Crystal & Space group & System & Method & Remark & Result & measured \\
\hline
HfTiO4 & I-4m2 & +1.2% biaxial strain in the (001) plane & r²SCAN & - & hole effective mass (harmonic mean over directions) 2.284 m_0 & - \\
ordered Hf0.75Zr0.25S2 & No. 12 & +1% uniaxial strain along [001] & PBE+D3(BJ) & - & hole effective mass (harmonic mean over directions) 0.660 m_0; strain energy per atom 0.858 meV atom⁻¹; uniaxial tensile stress (negative in compression) 1.345 GPa & - \\
InTe (indium monotelluride) & No. 194 & - & r²SCAN+rVV10 & - & hole effective mass (harmonic mean over directions) 0.190 m_0; Hill-averaged shear modulus G_H 13.19 GPa; E_Hill 33.16 GPa; elastic tensor component C11 56.26 GPa; elastic tensor component C12 17.87 GPa & InTe (tetragonal, I4/mcm): hole mass 0.26 m_e \\
Ge2SiN4 & No. 6 & +1% biaxial strain in the (001) plane & PBE+D3(BJ) & doubtful & hole effective mass (harmonic mean over directions) 1.775 m_0 & - \\
33R-silicon carbide & No. 160 & - & GFN1-xTB (tight binding) & - & hole effective mass (harmonic mean over directions) 0.927 m_0 & SiC (alpha, wurtzite, P63mc): hole mass 1 m_e (300 K) \\
NaReO4 (sodium perrhenate) & No. 88 & on the lattice of AgReO4 & PBE & doubtful & hole effective mass (harmonic mean over directions) 4.592 m_0 & - \\
Li3CaMnN3 & R-3 & - & r²SCAN & - & hole effective mass (harmonic mean over directions) 3.228 m_0; largest atomic spin magnetic moment 1.907 μB & - \\
YScAlN3 & No. 44 & +2.4% biaxial strain in the (001) plane & r²SCAN & - & hole effective mass (harmonic mean over directions) 0.469 m_0; strain energy per atom 17.34 meV atom⁻¹; mean in-plane normal stress in the tension-positive convention 9.883 GPa & - \\
ScFeCl6 & - & 2D sheet, +2% biaxial strain in its plane & PBE & doubtful & hole effective mass (harmonic mean over directions) 5.249 m_0 & - \\
K2SnBr6 (potassium hexabromostannate) & No. 14 & - & PBEsol & doubtful & hole effective mass (harmonic mean over directions) 2.120 m_0 & - \\
Ca2In2O5 & No. 46 & +0.5% biaxial strain in the (001) plane & r²SCAN & doubtful & hole effective mass (harmonic mean over directions) 0.912 m_0 & - \\
ordered CdTe0.5Se0.5 & No. 8 & - & r²SCAN & - & hole effective mass (harmonic mean over directions) 0.254 m_0 & - \\
NaLi2F3 & No. 10 & - & PBEsol & doubtful & hole effective mass (harmonic mean over directions) 2.507 m_0 & - \\
TaNbV2O10 & No. 6 & - & r²SCAN & - & hole effective mass (harmonic mean over directions) 2.013 m_0 & - \\
MgTe (magnesium telluride) & No. 186 & at 1.5 GPa & r²SCAN & - & hole effective mass (harmonic mean over directions) 0.514 m_0 & - \\
Al2AsPO8 & No. 16 & -2.4% biaxial strain in the (100) plane, other dimensions held & PBE+D3(BJ) & - & hole effective mass (harmonic mean over directions) 4.445 m_0; strain energy per atom 6.939 meV atom⁻¹; mean in-plane normal stress in the tension-positive convention -2.907 GPa & - \\
ScPb2TaO6 & Amm2 & - & rev-vdW-DF2 & - & hole effective mass (harmonic mean over directions) 0.584 m_0 & - \\
Na2Si2O5 (sodium disilicate) & No. 37 & +0.5% biaxial strain in the (001) plane & PBE & doubtful & hole effective mass (harmonic mean over directions) 3.934 m_0 & - \\
KSrI3 & No. 127 & - & PBE+D3+SOC & doubtful & hole effective mass (harmonic mean over directions) 0.776 m_0 & - \\
ordered Na0.4Li0.6F & No. 139 & +3% biaxial strain in the (001) plane, other dimensions held & PBE & doubtful & hole effective mass (harmonic mean over directions) 3.807 m_0 & - \\
HfZr2O6 & No. 71 & - & RPBE & doubtful & hole effective mass (harmonic mean over directions) 0.717 m_0 & - \\
ordered Ge1.5Si1.5N4 & No. 146 & +2% biaxial strain in the (10-10) plane & PBE & doubtful & hole effective mass (harmonic mean over directions) 1.289 m_0 & - \\
CdBe3S2Te2 & Cmm2 & - & r²SCAN & doubtful & hole effective mass (harmonic mean over directions) 0.367 m_0 & - \\
SrFe2P4O14 & P-1 & - & rSCAN & not the ground state; doubtful & hole effective mass (harmonic mean over directions) 1.660 m_0 & - \\